DFT results

tetragonal ordered Sr2.5Ca0.5Mg2 [#123]; PBEsol; V/N: 37 Å3/atom